DFT (r2SCAN) predicts that Mg8Ag6Al (space group R-3) has a ħω_p (intraband, unscreened) of 5.38 eV, a minimum principal-axis bare plasma energy ħω_p,min of 5.03 eV, a lowest plasmon energy of 8.86 eV, a Q_LSP (−ε′/ε″) at 633 nm of 0.99, a solar absorptivity of the opaque material of 26 % and a daylight transmission at 10 nm thickness of 32 %.
DFT (r2SCAN) gives Ba2Ag3Zn4Ga (space group P-4m2, No. 115) a ħω_p (intraband, unscreened) of 3.87 eV, a minimum principal-axis bare plasma energy ħω_p,min of 2.94 eV, a lowest plasmon energy of 9.46 eV, a Q_LSP (−ε′/ε″) at 633 nm of 0.90, a solar absorptivity of the opaque material of 29 % and a daylight transmission at 10 nm thickness of 28 %.